First-principles data

Within PBEsol with a finer k-mesh on r²SCAN+rVV10 geometries, the CoSi2(001)/Pca2_1-Hf0.5Zr0.5O2(001)/CoSi2(001) junction in short circuit with Si termination of both electrodes (8 cation planes thick, ordered alloy, fluorite-type CoSi2 strained to fit the film, abrupt single-domain model, polarization counted from cubic fluorite, with 1/2 H added for each outermost cation at its top interface, polarized toward the top interface) (remark: not checked against measurements; the electrode is strained by up to 5.1%; includes any change in the interface's reconstruction) is found to have an energy change from the stoichiometric interface (relative to H2 at 0 K, uncorrected) of 0.36 eV per H added.